When a sheet of Sb$_2$Se$_3$ (antimony triselenide) (two stacked monolayers, same orientation, selenium above deeper-lying selenium) is calculated with revPBE+D3(BJ), the E$_{vac}$ − E$_{VBM}$ is 5.06 eV.
When a sheet of In2SeS (two layers, turned 180°, S over In) is calculated with PBE+D3(BJ) (remark: doubtful), the E$_{vac}$ − E$_{VBM}$ is 5.70 eV.
When a sheet of InS (indium monosulfide) (bilayer, parallel stacking, S over In) is calculated with optB88-vdW, the E$_{vac}$ − E$_{VBM}$ is 6.41 eV.
We ran MS2 on a sheet of PtS2 (two layers, turned 180°, S over S) and found that its E$_{vac}$ − E$_{VBM}$ is 6.26 eV.
When a sheet of CdBr$_2$ (cadmium bromide) (bilayer, 180° twist, Br above subsurface Br) is calculated with PBE+D3, the E$_{vac}$ − E$_{VBM}$ is 7.18 eV.
When a sheet of SnSiCS is calculated with HSE03 (remark: doubtful), the E$_{vac}$ − E$_{VBM}$ is 4.49 eV.
When a sheet of BiSbSeTe2 (two layers, turned 180°, Te over Te) is calculated with PBE+D3(BJ) (remark: doubtful), the E$_{vac}$ − E$_{VBM}$ is 5.41 eV.
When a sheet of InGaSeTe (bilayer, parallel stacking, Te over In) is calculated with r2SCAN+D3(BJ) (remark: doubtful), the E$_{vac}$ − E$_{VBM}$ is 5.91 eV.
When a sheet of InGaS2 (two layers, parallel, S over a deeper S) is calculated with PBE+D3(BJ) (remark: doubtful), the E$_{vac}$ − E$_{VBM}$ is 5.68 eV.
When a sheet of Bi$_2$Te$_3$ (bismuth telluride) (two stacked monolayers, same orientation, tellurium above deeper-lying tellurium) is calculated with HSEsol, the E$_{vac}$ − E$_{VBM}$ is 5.32 eV.
We ran DFT-LDA on a sheet of GeC (germanium carbide) (180°-twisted bilayer, C-on-C stacking) and found that its E$_{vac}$ − E$_{VBM}$ is 4.61 eV.
We ran PBE+D4 on a sheet of Bi$_2$Se$_3$ (bismuth(III) selenide) (180°-twisted bilayer, Se-on-Se stacking) and found that its E$_{vac}$ − E$_{VBM}$ is 5.72 eV.
When a sheet of MoSSe (two layers, parallel, Se over a hollow) is calculated with DFT (PBE) (remark: doubtful), the E$_{vac}$ − E$_{VBM}$ is 5.78 eV.
We ran HSE06 hybrid DFT on a sheet of MoS$_2$ (molybdenum disulphide) (bilayer, 180° twist, S above a hollow site) and found that its E$_{vac}$ − E$_{VBM}$ is 5.87 eV.
We ran vdW-DF-cx on a sheet of WSSe (bilayer, parallel stacking, S over W) (remark: doubtful) and found that its E$_{vac}$ − E$_{VBM}$ is 4.54 eV.
When a sheet of WSeTe (bilayer, parallel stacking, Te over W) is calculated with DFT-LDA (remark: doubtful), the E$_{vac}$ − E$_{VBM}$ is 5.26 eV.